Computed values

PBEsol on HSE06 geometries predicts that the (O_C + F_i) complex in 4H-silicon carbide [P6_3mc] (4H polytype, charge 0, spin 1/2, on the quasi-cubic site of C, about Cs symmetry, nucleus: Si with 4 C at 1.87 to 1.89 Å, 2.73 Å from the atom with the most spin, mean of 2 alike) (remark: the isotropic part lacks core polarization) has an isotropic ²⁹Si hyperfine coupling a of -8.99 MHz and an axial ²⁹Si hyperfine coupling b (A∥ = a + 2b) of -1.74 MHz.

HSE06 predicts that interstitial Cd in diamond cubic Si [Fd-3m] (charge +1, spin 1/2, about Td symmetry, nucleus: Si with 4 Si at 2.34 to 2.47 Å and 1 Cd at 2.54 Å, 2.54 Å from the atom with the most spin, mean of 4 alike) (remark: this charge is never the stable one; probably depends on the cell's size; the isotropic part lacks core polarization) has an isotropic ²⁹Si hyperfine coupling a of -57.6 MHz and an axial ²⁹Si hyperfine coupling b (A∥ = a + 2b) of 0.97 MHz.

DD-PBE0 on HSE06 geometries predicts that Fe_Si in α-quartz silica (charge 0, spin 2, about C2 symmetry, nucleus: Si with 4 O at 1.61 to 1.62 Å, 3.13 Å from the atom with the most spin, mean of 2 alike) (remark: the isotropic part lacks core polarization) has an isotropic ²⁹Si hyperfine coupling a of -5.63 MHz and an axial ²⁹Si hyperfine coupling b (A∥ = a + 2b) of -0.84 MHz.

HSE06 gives Ti on Si's site next to a vacancy of N in beta-Si3N4 [P63/m] (charge -2, spin 1/2, on the N site with 3 Si at a mean 1.74 Å, about Cs symmetry, nucleus: Si with 4 N at 1.67 to 1.75 Å, 3.02 Å from the atom with the most spin) (remark: the isotropic part lacks core polarization) an isotropic ²⁹Si hyperfine coupling a of -14.0 MHz and an axial ²⁹Si hyperfine coupling b (A∥ = a + 2b) of -1.14 MHz.